1. ordered IrIn0.5Ga0.5 (P4/mmm): PBEsol orientation-averaged ρλ product 11.46 10⁻¹⁶ Ω m², ρλ perpendicular to the c-axis 14.10 10⁻¹⁶ Ω m², ρλ figure of merit for c-axis transport 8.339 10⁻¹⁶ Ω m², Poisson's ratio (Voigt–Reuss–Hill average) 0.339, speed of sound (longitudinal, polycrystalline) 4.561 km/s, transverse sound velocity vt of the polycrystalline aggregate 2.253 km/s
2. La2ScZn (P4mm): PBEsol orientation-averaged ρλ product 12.06 10⁻¹⁶ Ω m², ρλ perpendicular to the c-axis 10.51 10⁻¹⁶ Ω m², ρλ figure of merit for c-axis transport 17.16 10⁻¹⁶ Ω m², Poisson's ratio (Voigt–Reuss–Hill average) 0.219, speed of sound (longitudinal, polycrystalline) 3.453 km/s, transverse sound velocity vt of the polycrystalline aggregate 2.071 km/s
3. MgScSi2 (P4/mmm): PBEsol orientation-averaged ρλ product 9.073 10⁻¹⁶ Ω m², ρλ perpendicular to the c-axis 8.174 10⁻¹⁶ Ω m², ρλ figure of merit for c-axis transport 11.63 10⁻¹⁶ Ω m², Poisson's ratio (Voigt–Reuss–Hill average) 0.293, speed of sound (longitudinal, polycrystalline) 6.614 km/s, transverse sound velocity vt of the polycrystalline aggregate 3.581 km/s
4. La2AuSb (P4/mmm): PBEsol orientation-averaged ρλ product 17.28 10⁻¹⁶ Ω m², ρλ perpendicular to the c-axis 17.32 10⁻¹⁶ Ω m², ρλ figure of merit for c-axis transport 17.20 10⁻¹⁶ Ω m², Poisson's ratio (Voigt–Reuss–Hill average) 0.352, speed of sound (longitudinal, polycrystalline) 3.306 km/s, transverse sound velocity vt of the polycrystalline aggregate 1.581 km/s
5. RuPtAl2 (P4/mmm): PBEsol orientation-averaged ρλ product 19.81 10⁻¹⁶ Ω m², ρλ perpendicular to the c-axis 20.91 10⁻¹⁶ Ω m², ρλ figure of merit for c-axis transport 17.91 10⁻¹⁶ Ω m², Poisson's ratio (Voigt–Reuss–Hill average) 0.279, speed of sound (longitudinal, polycrystalline) 5.856 km/s, transverse sound velocity vt of the polycrystalline aggregate 3.241 km/s
6. AgCu (I41/amd): PBEsol orientation-averaged ρλ product 7.547 10⁻¹⁶ Ω m², ρλ perpendicular to the c-axis 7.581 10⁻¹⁶ Ω m², ρλ figure of merit for c-axis transport 7.482 10⁻¹⁶ Ω m², Poisson's ratio (Voigt–Reuss–Hill average) 0.411
7. Rh3Ni (P-6m2): PBEsol (remark: not the ground state; doubtful) orientation-averaged ρλ product 4.650 10⁻¹⁶ Ω m², ρλ perpendicular to the c-axis 4.874 10⁻¹⁶ Ω m², ρλ figure of merit for c-axis transport 4.258 10⁻¹⁶ Ω m², Poisson's ratio (Voigt–Reuss–Hill average) 0.330, speed of sound (longitudinal, polycrystalline) 5.930 km/s, transverse sound velocity vt of the polycrystalline aggregate 2.988 km/s
8. MgPt2Al (P4/mmm): PBEsol orientation-averaged ρλ product 13.27 10⁻¹⁶ Ω m², ρλ perpendicular to the c-axis 14.78 10⁻¹⁶ Ω m², ρλ figure of merit for c-axis transport 11.02 10⁻¹⁶ Ω m², Poisson's ratio (Voigt–Reuss–Hill average) 0.310, speed of sound (longitudinal, polycrystalline) 4.509 km/s, transverse sound velocity vt of the polycrystalline aggregate 2.365 km/s
9. MgSc2C (R-3m): PBEsol orientation-averaged ρλ product 16.68 10⁻¹⁶ Ω m², ρλ perpendicular to the c-axis 11.55 10⁻¹⁶ Ω m², ρλ figure of merit for c-axis transport 147.7 10⁻¹⁶ Ω m², Poisson's ratio (Voigt–Reuss–Hill average) 0.249, speed of sound (longitudinal, polycrystalline) 6.523 km/s, transverse sound velocity vt of the polycrystalline aggregate 3.769 km/s
10. V2Re (P-3m1): PBEsol orientation-averaged ρλ product 8.072 10⁻¹⁶ Ω m², ρλ perpendicular to the c-axis 8.639 10⁻¹⁶ Ω m², ρλ figure of merit for c-axis transport 7.135 10⁻¹⁶ Ω m², Poisson's ratio (Voigt–Reuss–Hill average) 0.320, speed of sound (longitudinal, polycrystalline) 5.931 km/s, transverse sound velocity vt of the polycrystalline aggregate 3.055 km/s
11. Sc3Zr (P4/mmm): PBEsol orientation-averaged ρλ product 11.26 10⁻¹⁶ Ω m², ρλ perpendicular to the c-axis 11.20 10⁻¹⁶ Ω m², Poisson's ratio (Voigt–Reuss–Hill average) 0.290, speed of sound (longitudinal, polycrystalline) 5.069 km/s, transverse sound velocity vt of the polycrystalline aggregate 2.755 km/s, ΘD (elastic) 321.3 K
12. TaIr (P4/mmm): PBEsol orientation-averaged ρλ product 6.228 10⁻¹⁶ Ω m², ρλ perpendicular to the c-axis 6.072 10⁻¹⁶ Ω m², ρλ figure of merit for c-axis transport 6.564 10⁻¹⁶ Ω m², Poisson's ratio (Voigt–Reuss–Hill average) 0.322, speed of sound (longitudinal, polycrystalline) 4.815 km/s, transverse sound velocity vt of the polycrystalline aggregate 2.466 km/s
13. PdCuAl2 (P4/mmm): PBEsol orientation-averaged ρλ product 10.79 10⁻¹⁶ Ω m², ρλ perpendicular to the c-axis 10.71 10⁻¹⁶ Ω m², ρλ figure of merit for c-axis transport 10.96 10⁻¹⁶ Ω m², Poisson's ratio (Voigt–Reuss–Hill average) 0.347, speed of sound (longitudinal, polycrystalline) 5.695 km/s, transverse sound velocity vt of the polycrystalline aggregate 2.759 km/s
14. TaPt2 (I4/mmm): PBEsol orientation-averaged ρλ product 13.93 10⁻¹⁶ Ω m², ρλ perpendicular to the c-axis 13.70 10⁻¹⁶ Ω m², ρλ figure of merit for c-axis transport 14.40 10⁻¹⁶ Ω m², Poisson's ratio (Voigt–Reuss–Hill average) 0.378
15. HfPtAgCu (I-4m2): PBEsol orientation-averaged ρλ product 20.58 10⁻¹⁶ Ω m², ρλ perpendicular to the c-axis 16.58 10⁻¹⁶ Ω m², ρλ figure of merit for c-axis transport 39.77 10⁻¹⁶ Ω m², Poisson's ratio (Voigt–Reuss–Hill average) 0.372, speed of sound (longitudinal, polycrystalline) 4.113 km/s, transverse sound velocity vt of the polycrystalline aggregate 1.857 km/s
16. BaCa2Al (P4/mmm): PBEsol orientation-averaged ρλ product 15.29 10⁻¹⁶ Ω m², ρλ perpendicular to the c-axis 14.48 10⁻¹⁶ Ω m², ρλ figure of merit for c-axis transport 17.21 10⁻¹⁶ Ω m², Poisson's ratio (Voigt–Reuss–Hill average) 0.208, speed of sound (longitudinal, polycrystalline) 3.681 km/s, transverse sound velocity vt of the polycrystalline aggregate 2.236 km/s
17. MgZr2Al (P4/mmm): PBEsol orientation-averaged ρλ product 11.19 10⁻¹⁶ Ω m², ρλ perpendicular to the c-axis 9.577 10⁻¹⁶ Ω m², ρλ figure of merit for c-axis transport 16.86 10⁻¹⁶ Ω m², Poisson's ratio (Voigt–Reuss–Hill average) 0.286, speed of sound (longitudinal, polycrystalline) 5.541 km/s, transverse sound velocity vt of the polycrystalline aggregate 3.034 km/s
18. CuZn2Si (Pmm2): PBEsol (remark: doubtful) orientation-averaged ρλ product 8.131 10⁻¹⁶ Ω m²
19. TiTaNb (P3m1): PBEsol orientation-averaged ρλ product 6.851 10⁻¹⁶ Ω m², ρλ perpendicular to the c-axis 7.953 10⁻¹⁶ Ω m², ρλ figure of merit for c-axis transport 5.365 10⁻¹⁶ Ω m², Poisson's ratio (Voigt–Reuss–Hill average) 0.365, speed of sound (longitudinal, polycrystalline) 4.743 km/s, transverse sound velocity vt of the polycrystalline aggregate 2.184 km/s
20. MoAuAl (I4mm): PBEsol orientation-averaged ρλ product 12.56 10⁻¹⁶ Ω m², ρλ perpendicular to the c-axis 10.08 10⁻¹⁶ Ω m², ρλ figure of merit for c-axis transport 24.71 10⁻¹⁶ Ω m², Poisson's ratio (Voigt–Reuss–Hill average) 0.390, speed of sound (longitudinal, polycrystalline) 4.659 km/s, transverse sound velocity vt of the polycrystalline aggregate 1.976 km/s
21. BaAu (P63/mmc): PBEsol orientation-averaged ρλ product 20.07 10⁻¹⁶ Ω m², ρλ figure of merit for c-axis transport 12.50 10⁻¹⁶ Ω m², Poisson's ratio (Voigt–Reuss–Hill average) 0.328, speed of sound (longitudinal, polycrystalline) 2.686 km/s, transverse sound velocity vt of the polycrystalline aggregate 1.359 km/s, ΘD (elastic) 141.1 K
22. ZrLiSi (P-6m2): PBEsol orientation-averaged ρλ product 16.61 10⁻¹⁶ Ω m², ρλ perpendicular to the c-axis 26.08 10⁻¹⁶ Ω m², ρλ figure of merit for c-axis transport 9.624 10⁻¹⁶ Ω m², Poisson's ratio (Voigt–Reuss–Hill average) 0.209, speed of sound (longitudinal, polycrystalline) 6.813 km/s, transverse sound velocity vt of the polycrystalline aggregate 4.132 km/s
23. CaLa2Mg (P4/mmm): PBEsol orientation-averaged ρλ product 21.71 10⁻¹⁶ Ω m², ρλ perpendicular to the c-axis 20.34 10⁻¹⁶ Ω m², ρλ figure of merit for c-axis transport 25.09 10⁻¹⁶ Ω m², Poisson's ratio (Voigt–Reuss–Hill average) 0.268, speed of sound (longitudinal, polycrystalline) 3.347 km/s, transverse sound velocity vt of the polycrystalline aggregate 1.883 km/s
24. TiCu2 (P6/mmm): PBEsol orientation-averaged ρλ product 8.511 10⁻¹⁶ Ω m², ρλ perpendicular to the c-axis 10.45 10⁻¹⁶ Ω m², ρλ figure of merit for c-axis transport 6.208 10⁻¹⁶ Ω m², Poisson's ratio (Voigt–Reuss–Hill average) 0.314, speed of sound (longitudinal, polycrystalline) 5.633 km/s, transverse sound velocity vt of the polycrystalline aggregate 2.931 km/s
25. TiV5 (P-3m1): PBEsol (remark: doubtful) orientation-averaged ρλ product 5.344 10⁻¹⁶ Ω m², ρλ perpendicular to the c-axis 5.745 10⁻¹⁶ Ω m²
26. ScPtPd2 (P4/mmm): PBEsol orientation-averaged ρλ product 10.73 10⁻¹⁶ Ω m², ρλ perpendicular to the c-axis 12.12 10⁻¹⁶ Ω m², ρλ figure of merit for c-axis transport 8.728 10⁻¹⁶ Ω m², Poisson's ratio (Voigt–Reuss–Hill average) 0.306, speed of sound (longitudinal, polycrystalline) 4.940 km/s, transverse sound velocity vt of the polycrystalline aggregate 2.611 km/s
27. WNi2Al (P4/mmm): PBEsol orientation-averaged ρλ product 6.593 10⁻¹⁶ Ω m², ρλ perpendicular to the c-axis 5.658 10⁻¹⁶ Ω m², ρλ figure of merit for c-axis transport 9.845 10⁻¹⁶ Ω m², Poisson's ratio (Voigt–Reuss–Hill average) 0.312, speed of sound (longitudinal, polycrystalline) 5.610 km/s, transverse sound velocity vt of the polycrystalline aggregate 2.930 km/s
28. SrZrAu2 (P4/mmm): PBEsol orientation-averaged ρλ product 12.11 10⁻¹⁶ Ω m², ρλ perpendicular to the c-axis 9.271 10⁻¹⁶ Ω m², ρλ figure of merit for c-axis transport 31.30 10⁻¹⁶ Ω m², Poisson's ratio (Voigt–Reuss–Hill average) 0.345, speed of sound (longitudinal, polycrystalline) 3.347 km/s, transverse sound velocity vt of the polycrystalline aggregate 1.629 km/s
29. Hf2As (I4/mmm): PBEsol orientation-averaged ρλ product 12.47 10⁻¹⁶ Ω m², ρλ perpendicular to the c-axis 18.10 10⁻¹⁶ Ω m², ρλ figure of merit for c-axis transport 7.692 10⁻¹⁶ Ω m², Poisson's ratio (Voigt–Reuss–Hill average) 0.294, speed of sound (longitudinal, polycrystalline) 4.139 km/s, transverse sound velocity vt of the polycrystalline aggregate 2.237 km/s
30. LaTi2Ga2 (I4/mmm): PBEsol orientation-averaged ρλ product 12.62 10⁻¹⁶ Ω m², ρλ perpendicular to the c-axis 14.64 10⁻¹⁶ Ω m², ρλ figure of merit for c-axis transport 9.887 10⁻¹⁶ Ω m²
31. Mo2GeSi3 (P4mm): PBEsol orientation-averaged ρλ product 53.79 10⁻¹⁶ Ω m², ρλ perpendicular to the c-axis 61.22 10⁻¹⁶ Ω m², ρλ figure of merit for c-axis transport 43.28 10⁻¹⁶ Ω m², Poisson's ratio (Voigt–Reuss–Hill average) 0.163, speed of sound (longitudinal, polycrystalline) 7.975 km/s, transverse sound velocity vt of the polycrystalline aggregate 5.059 km/s
32. TiRuCu2 (P4/mmm): PBEsol orientation-averaged ρλ product 34.95 10⁻¹⁶ Ω m², ρλ perpendicular to the c-axis 38.82 10⁻¹⁶ Ω m², ρλ figure of merit for c-axis transport 29.15 10⁻¹⁶ Ω m², Poisson's ratio (Voigt–Reuss–Hill average) 0.312, speed of sound (longitudinal, polycrystalline) 5.912 km/s, transverse sound velocity vt of the polycrystalline aggregate 3.091 km/s